DFT results

We ran r2SCAN+rVV10 on the reaction H(g) + Br* → HBr(g) (abstraction by a radical) at a surface Si atom on Si(111)-Br surface (A = 1.15 nm² per surface cell) (remark: a structure isn't fully relaxed; its electronic state is in doubt) and found that its R(H-Br) in the transition-state geometry, new bond is 1.49 Å, its R(Si-Br) in the transition-state geometry, bond broken is 2.70 Å and its lower bound on the TS imaginary frequency is 193 cm-1.
We ran DFT-PBEsol on HfO2 (No. 14) (baddeleyite form with β = 100° and a < b < c, compressive strain applied along [010], remaining strain components free to relax) (remark: past the first instability in r2SCAN) and found that its true compressive stress at 10% compression is 27.2 GPa, its true compressive stress at 10.7% compression is 28.8 GPa, its true compressive stress at 11% compression is 29.0 GPa and its true compressive stress at 11.2% compression is 28.4 GPa.